First-principles data

Task: estimate the r2SCAN+D3(BJ) result for TiZrO4Br4 (C2, #5) (remark: doubtful).
Answer: electron band mass 6.01 m_e

Task: estimate the mBJ result for Al4PAsSb2 (R3m, #160).
Answer: electron band mass 0.26 m_e

Task: estimate the DFT-PBEsol result for Ba4SbAs3O14 (C2/m).
Answer: electron band mass 0.31 m_e

Q: What does DFT (r2SCAN) give for BeSeO4 (I-4, #82)?
A: The electron band mass is 0.75 m_e.

Task: estimate the N12 result for Be2K2PAs (P-6m2, #187).
Answer: electron band mass 0.44 m_e

Q: What does r2SCAN+D3(BJ) give for LiHfIrSn (F-43m)?
A: The electron band mass is 5.38 m_e.

Q: What does r2SCAN+D3(BJ) give for TaScO4 (I41md, #109)?
A: The electron band mass is 0.94 m_e.

Task: estimate the hybrid DFT (HSE06) result for AlGaB2N4 (Amm2, #38).
Answer: electron band mass 0.47 m_e

Q: What does WC give for HgMgS2 (C2/m, #12)?
A: The electron band mass is 0.42 m_e.

Task: estimate the DFT-PBEsol result for ScLiSeTe (P3m1, #156).
Answer: electron band mass 0.92 m_e

Task: estimate the r2SCAN+D3(BJ)-ATM result for AlGa2In2Sb5 (Imm2, #44).
Answer: electron band mass 0.04 m_e

Q: What does DFT (r2SCAN) give for InNaI4 (I-4, #82)?
A: The electron band mass is 0.90 m_e.